Y-doped GaN (P63mc, 6.25% of Ga sites substituted, 2.7×10²¹ cm⁻³), without spin-orbit coupling, periodic arrangement of neutral dopant atoms, undoped bulk r2SCAN cell dimensions by HSE06 on r²SCAN geometries (remark: not checked against measurements) -> impurity scattering potential for electrons (rms matrix element times cell volume) at q = 0.61 Å⁻¹ and 1.21 eV from the conduction band edge 45 eV Å³
α-cristobalite SiO2(101) with a single-silanol density of 4.9 nm⁻², reaction Ga-O-H* + SiH(NMe2)3 → Ga-O-SiH(NMe2)2* + HNMe2 (next cycle's ligand exchange; following O-H* + GaMe3 → O-GaMe2* + CH4 and then O-GaMe2* + H2O → O-GaMe(OH)* + CH4 and then O-GaMe(OH)* + H2O → O-Ga(OH)2* + CH4; the grafted Ga is bonded to one O and one OH of the surface), in-plane supercell area of 1.63 nm² by HSE06-D3(BJ)//r²SCAN+rVV10 with a ωB97M-V cluster correction (remark: r2SCAN+rVV10 missed its lab check on barriers; a barrierless path may exist; a higher saddle may lie on the way; a lower path may exist; the starting surface has a lower form) -> barrier height ΔE‡ referenced to the adsorbed reactant state 0.95 eV, energy of the transition state with respect to the infinitely separated reactants -0.37 eV
bare (010) surface of NiSi (space group Pnma, b < a and b < c), N atom (bonded to 2 C and Hf, and to Si of the surface; one of 2 alike) of intact adsorbed Hf(NMe2)4, surface coverage 0.44 nm⁻² by r²SCAN ΔSCF on r²SCAN+rVV10 geometries (remark: its lab check passed, but had no case like this; the thin slab distorts; the surface is metastable, as it has a lower form; partly dissociated, with a bond stretched by over 18%) -> BE(N 1s) relative to the Fermi edge with single-line experimental calibration 399.05 eV
O-site F in amorphous Ga-Zn mixed oxide ([Ga]:[Zn] = 5:1), in place of an O atom that had three Ga neighbors at 1.81, 1.87 and 1.96 Å, Fermi level at the bottom of the conduction band, with 1/2 F2 and 1/2 O2 as references by HSE06 (relaxed in HSE06) (remark: a learned potential made the glass; not checked against measurements; one site in one model) -> energy required to form the defect in charge state +1 -0.19 eV
monoclinic HfO2 (P21/c), C on O's site next to In on Hf's site, charge +3, on the O site with 3 Hf at 2.04 to 2.14 Å by r2SCAN -> Bader effective charge of an individual O atom at a distance of 2.1 Å from the defect center -1.26 e, Bader effective charge of an individual O atom at a distance of 2.2 Å from the defect center -1.27 e, Bader effective charge of an individual O atom at a distance of 2.3 Å from the defect center -1.26 e, Bader effective charge of an individual O atom at a distance of 2.4 Å from the defect center -1.24 e, Bader effective charge of an individual O atom at a distance of 2.5 Å from the defect center -1.32 e, Bader effective charge of an individual O atom at a distance of 2.8 Å from the defect center -1.33 e
ordered In0.25Al0.75P (P-43m, #215), Pt interstitial defect, atomically ordered alloy by HSE06 (remark: a lower state may be missing; a charge may not be stable; this method missed its lab check) -> max. stable charge state q 2 e
a-InGaZnO4 model prepared by cooling at 3 K/ps, nearest metal to an H on metal at an O vacancy holding one H (charge -1; with two electrons trapped on metals) by HSE06 on r²SCAN geometries (remark: such values missed their lab check; a learned potential made the glass; most sites may ionize in a larger cell; some sites include a lasting rearrangement of the glass; most sites are probably less stable than at charge +1) -> site-averaged magnitude of the ⁷¹Ga NMR quadrupolar coupling C_Q (7 such Ga sites) 23.4 MHz, minimum absolute ⁷¹Ga quadrupolar coupling constant C_Q among 7 sites where that atom is Ga 12.5 MHz, largest magnitude of the ⁷¹Ga quadrupole coupling constant C_Q over 7 sites where the metal is Ga 31.4 MHz, site-to-site variation (1σ) in the magnitude of the ⁷¹Ga nuclear quadrupole coupling constant C_Q among 7 gallium sites 6.6 MHz
metathesis reaction PtH3F3 + AlH3 → PtH4F2 + AlH2F in the gas phase by r²SCAN-D4//ωB97X-D3(BJ) (remark: not checked against measurements; a species has a lower, rearranged form; strong spin-orbit coupling is left out; a species is a high-lying triplet, not what would really form) -> enthalpy change from reactants to products at 298 K -268.5 kJ/mol